DFT results

formula; space group; system; functional; remark; result
TiTaCo2Si2; Amm2; -; r2SCAN+rVV10; -; density of states within about 0.2 eV of the Fermi level 0.651 states/eV per atom
AlGeP; Cm, No. 8; -; DFT (PBEsol); -; highest zone-centre vibration of the computed cell 429.7 cm⁻¹
NaGeSb; R3m, No. 160; -; HSE06 hybrid DFT; -; calculated band gap 0.33 eV
CsRb2Au3P2; R-3m, No. 166; -; r2SCAN meta-GGA; -; mean electron effective mass 0.35 electron masses
Cd3Pt4Zn; I4/mmm; -; r2SCAN+SOC; -; volume 16.3 Å³ per atom
Ca2HgF6; Immm, No. 71; -; DFT-LDA; without LO-TO splitting; highest zone-center phonon frequency 398 cm⁻¹
MoPt5; P-62m, No. 189; -; HSE06 hybrid DFT; -; volume 15.1 Å³ per atom
GaAlAsSb; P3m1, No. 156; (0001) biaxial strain, ε = -2.4%; DFT (PBEsol); -; "energy relative to the unstrained cell 14.31 meV/atom; mean in-plane stress, positive in tension -3.678 GPa"